vapor-phase conversion of SiH2I2 and AlCl3 into SiHClI2 and AlHCl2 by exchange of ligands by PBE0-D3(BJ)//ωB97X-D3(BJ) (remark: not checked against measurements; the saddle lies below the separated products) -> activation enthalpy at 298 K (from separated reactants, singlet path) 48.2 kJ/mol
gaseous OF2, name: oxygen difluoride by ωB97X-D3(BJ) -> zero-point energy 0.158 eV
B-Lu co-doped h-BN-like AlN (8.33% B, 8.33% Lu of cation sites), constrained to be planar, stress-free, one quasi-random Al40B4Lu4N48 cell by r2SCAN+rVV10 -> mean Bader charge of Al 2.52 e, mean Bader charge of B 2.21 e, mean Bader charge of Lu 1.92 e, mean Bader charge of N -2.44 e
BBB adsorbed on Ru/Si-terminated CsCl-type RuSi(110) by r2SCAN+rVV10//rev-vdW-DF2 (remark: the same calculation in rev-vdW-DF2 missed its lab check; the surface itself rearranges) -> formation energy (against BH3(g) and H2(g)) -1.50 eV
a-InGaZnO4, Ga atom (bonded to 4 O; 3.35 Å from the defect) at an O vacancy holding two H (charge 0; as two H on metals; the missing O was bonded to 3 In and 1 Zn; nearest metals In at 1.8 Å, Zn at 2.0 Å, In at 2.2 Å, In at 2.6 Å and Ga at 3.5 Å) by r²SCAN (remark: not checked against measurements; a learned potential made the glass; includes a lasting rearrangement of the glass; with the core hole its sign may differ) -> initial-state Ga 1s binding-energy shift (relative to its element's mean in the defect-free film) 0.21 eV, initial-state Ga 1s binding-energy shift (relative to the same atom without the defect) -0.17 eV
protonolysis channel of the gas-phase NbCl5 + (CH3)2NNH2 reaction leading to Nb(CH3N(CH3)NH)Cl4 + HCl by ωB97X-D3(BJ) -> activation entropy at 298 K and 1 bar (from separated reactants, singlet path) -186.4 J/(mol K), zero-point contribution to the activation enthalpy (from separated reactants, singlet path) -7.8 kJ/mol
one Bi adatom on H/Si(100)-(2×1) with H–Si–Si–H dimers, unreacted with the surface by r2SCAN+rVV10 (remark: this method missed its lab check; rests on an intact structure that is metastable against reacting with the surface) -> binding energy against the free atom (positive if bound) 0.26 eV
isolated system of one neutral selenium atom and one neutral ruthenium atom, lowest electronic state found, spin-unrestricted by scalar-relativistic r2SCAN (remark: spin-contaminated, so the true ground state's may differ) -> net number of unpaired spins (0.3 Å apart) 2
amorphous Al2O3/amorphous InGaZnO4 heterostructure, mean line of the regular O atoms inside the amorphous Al2O3 in a stack by PBEsol ΔSCF on HSE06 geometries (remark: one small model of the interface; the band offset between the layers probably has the wrong sign) -> core-level O 1s binding energy (from the valence band maximum of amorphous InGaZnO4, calibrated to one measured line) 529.45 eV
monoclinic HfO2, Lu on the Hf site, net spin 2 μB at charge +1 and 1 μB at charge 0 by HISS (remark: the same atoms are lower as another defect; such values missed their lab check) -> vertical emission energy if radiative (electron capture at charge +1) 4.50 eV
Si-O bond breaking (silylated oxide or low-k film cluster: Si(CH3)3-OSi(OH)3, etching species: OH⁻, solvent: water), 3 further explicit waters, etchant at 1 mol/L, associative path by ωB97M-V/SMD//B3LYP-D4 (remark: this method missed its lab check; the change with temperature is unreliable) -> Gibbs energy barrier at 80 °C (largest rise from the reactants or any minimum reached first) 80.5 kJ/mol, log10 of the Eyring rate per bond in s⁻¹ (80 °C, 1 mol/L of etchant) 1.0
diamond (C), complex formed by a substitutional Si dopant and a H interstitial defect, charge -1, atom: Si with 1 H at 1.39 Å and 4 C at 1.74 to 1.78 Å, part of the defect by HSE06 ΔSCF on r2SCAN geometries (remark: such values missed their lab check; the frozen core may make Si's shifts 10 to 20% too large) -> core-level Si 2p binding-energy shift (relative to Si on C's site at charge 0) -2.26 eV